r2SCAN+U+rVV10 shifted to the HSE06 gap predicts that Ra2MnCl6 [P21/c, #14] has a refractive index at long wavelengths of 1.76, an electronic permittivity of 3.11, a refractive index at 589 nm of 1.79, a birefringence at long wavelengths of 0.019, a birefringence at 589 nm of 0.020 and a Abbe number of 46. r2SCAN shifted to the HSE06 gap gives Mg2ZrS4 [P4122, #91] a refractive index at long wavelengths of 2.41, an electronic permittivity of 5.79, a refractive index at 589 nm of 2.59, a birefringence at long wavelengths of 0.005, a birefringence at 589 nm of 0.006 and an onset of direct absorption at 1 per μm of 2.89 eV. r2SCAN+U shifted to the HSE06 gap predicts that MnSnF6 [R-3, #148] has a refractive index at long wavelengths of 1.47, an electronic permittivity of 2.15, a refractive index at 589 nm of 1.48, a birefringence at long wavelengths of 0.007, a birefringence at 589 nm of 0.008 and a Abbe number of 52. r2SCAN shifted to the HSE06 gap predicts that CaPbGeO5 [C2/c, #15] has a refractive index at long wavelengths of 1.95, an electronic permittivity of 3.79, a refractive index at 589 nm of 2.01, a birefringence at long wavelengths of 0.042, a birefringence at 589 nm of 0.044 and a Abbe number of 21. r2SCAN+rVV10 shifted to the HSE06 gap gives Fr2AgAlCl6 [Fm-3m, #225] a refractive index at long wavelengths of 1.82, an electronic permittivity of 3.32, a refractive index at 589 nm of 1.85, a Abbe number of 40, an onset of direct absorption at 1 per μm of 4.42 eV and a calculated onset above band gap of 0.68 eV. r2SCAN+U shifted to the HSE06 gap predicts that Ba2CrPuO6 [Fm-3m, #225] has a refractive index at long wavelengths of 2.17, an electronic permittivity of 4.73, a refractive index at 589 nm of 2.25, an onset of direct absorption at 1 per μm of 3.45 eV, a calculated onset above band gap of 1.01 eV and an onset of direct absorption at 10 per μm of 3.85 eV. r2SCAN+U+rVV10 shifted to the HSE06 gap predicts that CsTlFe2I8 [P-3, #147] has a refractive index at long wavelengths of 2.18, an electronic permittivity of 4.74, a refractive index at 589 nm of 2.96, a birefringence at long wavelengths of 0.015, a birefringence at 589 nm of 0.176 and an onset of direct absorption at 1 per μm of 2.04 eV. r2SCAN+rVV10 shifted to the HSE06 gap predicts that Sr3In2As4 [C2/c] has a refractive index at long wavelengths of 3.06, an electronic permittivity of 9.38, a refractive index at 589 nm of 3.72, a birefringence at long wavelengths of 0.182, a birefringence at 589 nm of 0.286 and an onset of direct absorption at 1 per μm of 1.44 eV. r2SCAN shifted to the HSE06 gap + SOC predicts that BiGaSnO5 [C2/c, #15] has a refractive index at long wavelengths of 2.18, an electronic permittivity of 4.74, a refractive index at 589 nm of 2.28, a birefringence at long wavelengths of 0.097, a birefringence at 589 nm of 0.100 and a Abbe number of 15. r2SCAN+rVV10 shifted to the HSE06 gap gives C10H14O4Pd [P21/c, #14] a refractive index at long wavelengths of 1.79, an electronic permittivity of 3.20, a refractive index at 589 nm of 1.83, a birefringence at long wavelengths of 0.224, a birefringence at 589 nm of 0.264 and a Abbe number of 23. r2SCAN shifted to the HSE06 gap gives Cs3Sr2F7 [I4/mmm, #139] a refractive index at long wavelengths of 1.47, an electronic permittivity of 2.17, a refractive index at 589 nm of 1.48, a birefringence at long wavelengths of 0.003, a birefringence at 589 nm of 0.004 and a Abbe number of 84. r2SCAN+U shifted to the HSE06 gap gives CaCo2Si4O12 [C2, #5] a refractive index at long wavelengths of 1.83, an electronic permittivity of 3.36, a refractive index at 589 nm of 1.90, a birefringence at long wavelengths of 0.055, a birefringence at 589 nm of 0.079 and a Abbe number of 13.